ωB97M-V//r2SCAN+rVV10 with a CCSD(T) cluster correction predicts that the reaction Si3H8(g) + H* → SiH3* + Si2H6(g) (exchange with a surface group; the molecule's Si atom gives one of its own H atoms to the leaving group, and takes the surface's) at a surface Si atom on H-covered Si(001)-2×1, strained by −1.5% in its plane (2.29 nm² slab cell) (remark: not checked against measurements; a higher saddle may lie on the way) has an Ea from the adsorbed state of 2.14 eV, an ETS relative to separated reactants of 1.56 eV, a reverse reaction barrier relative to the adsorbed product state of 2.25 eV and an overall energy barrier including desorption (largest rise from any state to a later one) of 2.14 eV.